C12H12Cl4N2Pt [P-1] by r2SCAN+D3(BJ) => ρ_calc 2.439 g/cm3, nearest-neighbor distance averaged over all atoms 1.295 Å, unit-cell edge length a 6.747 Å, lattice parameter b 7.134 Å, lattice constant c 8.126 Å, average of the 4 shortest interatomic distances from the Pt site 2.317 Å
Pd4Ag3Al [#139] by r²SCAN => ρ_calc 10.35 g/cm3, nearest-neighbor distance averaged over all atoms 2.702 Å, unit-cell edge length a 4.227 Å, lattice constant c 13.94 Å, average of the 14 shortest interatomic distances from the Ag site 2.932 Å
AgAlSe2 [Cm] by r²SCAN => ρ_calc 4.850 g/cm3, nearest-neighbor distance averaged over all atoms 2.414 Å [experiment: AgAlSe2 (chalcopyrite, I-42d): density = 5.07 g/cm³ (X-ray)]
Mg2GeS4 [Fd-3m] by r²SCAN => ρ_calc 3.040 g/cm3, nearest-neighbor distance averaged over all atoms 2.340 Å, unit-cell edge length a 10.29 Å, mean first-shell distance at the S site 2.253 Å
GaBSi4As2 [#82] by r²SCAN => ρ_calc 3.798 g/cm3, nearest-neighbor distance averaged over all atoms 2.177 Å, unit-cell edge length a 5.309 Å, lattice constant c 10.63 Å, average of the 4 shortest interatomic distances from the As site 2.421 Å
Sc4Ru3Pd [#141] by r²SCAN => ρ_calc 7.347 g/cm3, nearest-neighbor distance averaged over all atoms 2.766 Å, unit-cell edge length a 6.440 Å, lattice constant c 12.85 Å
Ta2Ga3 [#2] by r²SCAN => ρ_calc 11.63 g/cm3, nearest-neighbor distance averaged over all atoms 2.714 Å, unit-cell edge length a 3.647 Å, lattice parameter b 5.018 Å, lattice constant c 5.134 Å, average of the 9 shortest interatomic distances from the Ta site 2.798 Å
CsRbAuBr4 [#47] by r²SCAN => ρ_calc 4.304 g/cm3, nearest-neighbor distance averaged over all atoms 2.879 Å, unit-cell edge length a 4.673 Å, lattice parameter b 7.563 Å, lattice constant c 8.024 Å, average of the 8 shortest interatomic distances from the Cs site 3.700 Å
MoFe3 [#59] by GGA-PBEsol => ρ_calc 9.745 g/cm3, nearest-neighbor distance averaged over all atoms 2.450 Å, unit-cell edge length a 4.044 Å, lattice parameter b 5.027 Å, lattice constant c 4.417 Å, average of the 12 shortest interatomic distances from the Fe site 2.510 Å
Hg3SbI3 [#6] by r²SCAN => ρ_calc 6.614 g/cm3, nearest-neighbor distance averaged over all atoms 2.793 Å, unit-cell edge length a 7.504 Å, lattice parameter b 4.948 Å, lattice constant c 7.599 Å, angle β between the conventional lattice vectors a and c 100.7 °
PtRh5Al6 [#65] by r²SCAN => ρ_calc 8.992 g/cm3, nearest-neighbor distance averaged over all atoms 2.578 Å, unit-cell edge length a 4.145 Å, lattice parameter b 12.44 Å, lattice constant c 6.243 Å, average of the 8 shortest interatomic distances from the Rh site 2.590 Å
LaNb2Si2C [P4/mmm] by r²SCAN => ρ_calc 6.127 g/cm3, nearest-neighbor distance averaged over all atoms 2.362 Å, unit-cell edge length a 4.313 Å, lattice constant c 5.725 Å, average of the 2 shortest interatomic distances from the Nb site 2.156 Å
Ru2In3Pb [#51] by r²SCAN => ρ_calc 9.618 g/cm3, nearest-neighbor distance averaged over all atoms 2.763 Å, unit-cell edge length a 6.494 Å, lattice parameter b 6.178 Å, lattice constant c 6.487 Å
Ir3Ag4Cu [#10] by r²SCAN => ρ_calc 14.36 g/cm3, nearest-neighbor distance averaged over all atoms 2.660 Å, unit-cell edge length a 5.047 Å, lattice parameter b 2.679 Å, lattice constant c 9.171 Å, angle β between the conventional lattice vectors a and c 92.39 °
Mn6Al2BC [#166] by r²SCAN => ρ_calc 5.302 g/cm3, nearest-neighbor distance averaged over all atoms 2.151 Å, unit-cell edge length a 5.647 Å, lattice constant c 27.65 Å, average of the 2 shortest interatomic distances from the Mn site 1.996 Å
TiFeIr6 [#187] by r²SCAN (remark: not the ground state) => ρ_calc 18.59 g/cm3, nearest-neighbor distance averaged over all atoms 2.681 Å, unit-cell edge length a 5.454 Å, lattice constant c 4.358 Å, average of the 12 shortest interatomic distances from the Fe site 2.698 Å
TaFeCo4 [F-43m] by GGA-PBEsol => ρ_calc 11.31 g/cm3, nearest-neighbor distance averaged over all atoms 2.431 Å, unit-cell edge length a 6.523 Å, average of the 16 shortest interatomic distances from the Ta site 2.735 Å
HgGaSSe [#186] by r2SCAN+D3(BJ) => ρ_calc 6.697 g/cm3, nearest-neighbor distance averaged over all atoms 2.483 Å, unit-cell edge length a 3.516 Å, lattice constant c 17.66 Å, average of the 4 shortest interatomic distances from the Hg site 2.743 Å
Co2Cu4AgPt [#25] by GGA-PBEsol => ρ_calc 11.33 g/cm3, nearest-neighbor distance averaged over all atoms 2.515 Å, unit-cell edge length a 2.630 Å, lattice parameter b 3.592 Å, lattice constant c 10.47 Å, average of the 12 shortest interatomic distances from the Pt site 2.593 Å
Ge3Pb3C4 [#160] by r²SCAN => ρ_calc 8.172 g/cm3, nearest-neighbor distance averaged over all atoms 2.227 Å, unit-cell edge length a 3.175 Å, lattice constant c 61.96 Å, mean first-shell distance at the Pb site 2.361 Å
Fr2Cu2Br3Cl3 [R-3m] by r²SCAN => ρ_calc 5.694 g/cm3, nearest-neighbor distance averaged over all atoms 2.758 Å, unit-cell edge length a 7.227 Å, lattice constant c 17.78 Å, average of the 6 shortest interatomic distances from the Cu site 2.561 Å
Pb2Sb2Te3S2 [#8] by r²SCAN => ρ_calc 6.015 g/cm3, nearest-neighbor distance averaged over all atoms 2.779 Å, unit-cell edge length a 13.77 Å, lattice parameter b 6.093 Å, lattice constant c 10.00 Å, angle β between the conventional lattice vectors a and c 133.4 °
MgScRhPt [#111] by r²SCAN => ρ_calc 9.513 g/cm3, nearest-neighbor distance averaged over all atoms 2.738 Å, unit-cell edge length a 6.448 Å, lattice constant c 6.168 Å